DFT results

Compound, Symmetry, System, Method, Result
Li7Ba6Cu3MgGe4Si2S24, P1, P_S, "the study of a defect (r2SCAN, along one configuration coordinate)", Huang-Rhys factor of the defect 9.4
B3 BeSe, -, As_Se, "the study of a defect (r2SCAN+rVV10, along one configuration coordinate)", Huang-Rhys factor of the defect 7.2; room-temperature linewidth of the acceptor emission band 0.43 eV
TiGeO3, R-3, N_O, "the study of a defect (r2SCAN+rVV10, along one configuration coordinate)", Huang-Rhys factor of the defect 11.0; room-temperature linewidth of the acceptor emission band 0.54 eV
HgZn3S4, Pmn2_1, P_S, "the study of a defect (r2SCAN, along one configuration coordinate)", Huang-Rhys factor of the defect 6.8; room-temperature linewidth of the acceptor emission band 0.26 eV
Li2ZnGaAlS5, C222, P_S, "the study of a defect (r2SCAN+rVV10, along one configuration coordinate)", Huang-Rhys factor of the defect 18.5; room-temperature linewidth of the acceptor emission band 0.45 eV
Li5Ba6Cu5MgGe4Si2S24, P1, P on S's site, "the study of a defect (r2SCAN, along one configuration coordinate)", Huang-Rhys factor of the defect 10.3
N2O, Pnma, C_N, "the study of a defect (r2SCAN+rVV10, along one configuration coordinate)", Huang-Rhys factor of the defect 1.6; room-temperature linewidth of the acceptor emission band 0.49 eV
As4S4, C2/c, P_S, "the study of a defect (r2SCAN+rVV10, along one configuration coordinate)", Huang-Rhys factor of the defect 14.6; room-temperature linewidth of the acceptor emission band 0.34 eV
NaAgBeSiS4, Pc, P_S, "the study of a defect (r2SCAN, along one configuration coordinate)", Huang-Rhys factor of the defect 9.1; room-temperature linewidth of the acceptor emission band 0.39 eV
BeCN2, I-4m2, Li_Be, "the study of a defect (r2SCAN, along one configuration coordinate)", Huang-Rhys factor of the defect 4.4; room-temperature linewidth of the acceptor emission band 0.57 eV
RbKSeO3, P-3m1, N_O, r2SCAN, Huang-Rhys factor of the defect 13.4; room-temperature linewidth of the acceptor emission band 0.54 eV
Mg3CrN4, I-42m, Li_Mg, "the study of a defect (r2SCAN+rVV10, along one configuration coordinate)", Huang-Rhys factor of the defect 5.9
Mg2CdTeSe2, Cmc2_1, Ag_Cd, "the study of a defect (r2SCAN+rVV10, along one configuration coordinate)", Huang-Rhys factor of the defect 12.1; room-temperature linewidth of the acceptor emission band 0.31 eV
Li4Ba3Cu2Ge2SiS12, C2, P_S, "the study of a defect (r2SCAN, along one configuration coordinate)", Huang-Rhys factor of the defect 8.6
LiAgSiS3, C222_1, P_S, "the study of a defect (r2SCAN+rVV10, along one configuration coordinate)", Huang-Rhys factor of the defect 10.4
AgPS, Pnma, Pd_Ag, "the study of a defect (r2SCAN, along one configuration coordinate)", Huang-Rhys factor of the defect 4.7; room-temperature linewidth of the acceptor emission band 0.23 eV